Task: estimate the PBEsol result for CsKNaSb (P$\bar{3}$m1, #164).
Answer: C13 6.97 GPa, C33 17.98 GPa, C44 8.16 GPa, Poisson's ratio from the Hill-averaged bulk and shear moduli 0.230, polycrystalline longitudinal sound velocity 2.732 km s⁻¹ and v$_{t}$ (polycrystal) 1.619 km s⁻¹

Q: What does PBEsol give for Sr3Ga2SnSi (Imm2) (+0.75% shear strain between [001] and [100])?
A: The lowest q = 0 optical phonon frequency ν$_{opt}$ (minus sign if imaginary) is 57.25 cm-1.

Q: What does r2SCAN give for SrScZn2Ga2 (P-3m1)?
A: The density of states N(E) averaged over approximately E$_{F}$ ± 0.2 eV is 0.371 states/eV per atom, the free-carrier plasma energy averaged over all directions is 3.890 eV, the bare in-plane plasma frequency ω$_{p}$,ab is 4.198 eV, the ħω_p,c is 3.187 eV, the directionally averaged resistivity–mean free path product is 19.46 10⁻¹⁶ Ω m² and the (ρλ)_ab is 16.78 10⁻¹⁶ Ω m².

Q: What does LDA give for ordered Zn$_{0.25}$Mg$_{0.75}$Se$_{0.25}$S$_{0.75}$ (Pmm2, #25) (remark: doubtful: it includes the strain energy of another functional's geometry)?
A: The heat of formation is -1.3 eV per atom.

Task: estimate the PBEsol result for V$_{2}$Co$_{3}$Al (P4/mmm, #123).
Answer: density of states N(E) averaged over approximately E$_{F}$ ± 0.4 eV 0.941 states/eV per atom, spin polarization around the Fermi energy 38.45 %, highest Γ-point phonon frequency of the simulation cell 353.3 cm-1 and maximum atom-resolved spin moment 1.288 μB

Task: estimate the vdW-DF-cx result for ordered MgSe$_{0.5}$Te$_{0.5}$ (I$\bar{4}$2d, #122) (-1.2% equibiaxial strain in (001)).
Answer: volume 30 A^3/atom

Q: What does HSE06 give for Na$_{2}$PdC$_{2}$ (P$\bar{3}$m1, #164) (uniaxial [0001] strain of -3.6%, laterally clamped)?
A: The mean nearest-neighbour (NN) spacing is 1.930 angstrom, the shortest Pd–neighbor distance in the first coordination shell is 1.912 angstrom and the longest Pd–neighbour distance in the first coordination sphere is 1.912 angstrom.

Q: What does PBEsol give for ordered Hf$_{0.5}$Ti$_{0.5}$Au (P4mm, #99)?
A: The bulk modulus B$_{0}$ is 159 GPa.